1. MgSnBi2 (I-42d): r2SCAN+SOC theoretical E_gap 0.00 eV